optB88-vdW//rev-vdW-DF2 predicts that the elementary step SiIOCH3* → SiOCH3* + I* on the Si-terminated ZrSi2(021) surface, axes c < a < b (remark: not checked against measurements) has a reaction energy (each species adsorbed separately) of -0.81 eV.

r2SCAN predicts that a Ga atom (bonded to 5 O; 3.90 Å from the defect) at interstitial H (charge -1; as H on metal; nearest metals Ga at 1.5 Å, Ga at 2.2 Å, Ga at 2.6 Å, Ga at 3.2 Å and Ga at 3.3 Å) in amorphous oxide of In and Ga in the atomic ratio 1:5 (remark: such values missed their lab check; a learned potential made the glass; usually not the lowest form at this charge) has a quadrupole coupling C_Q of ⁷¹Ga of 15.3 MHz and a field-gradient asymmetry η of 0.79.